DFT results

Q: What does DD-PBE0 on HSE06 geometries give for Si on Zr's site next to Ti on Zr's site in monoclinic ZrO2 (P21/c) (charge -1, spin 1/2, about C1 symmetry, nucleus: Zr with 7 O at 2.07 to 2.25 Å, 3.37 Å from the atom with the most spin) (remark: hardly checked against measurements for such a metal; the isotropic part is numerically unsure by about 3 MHz; the isotropic part lacks core polarization)?
A: The isotropic ⁹¹Zr HFCC is -3.17 MHz.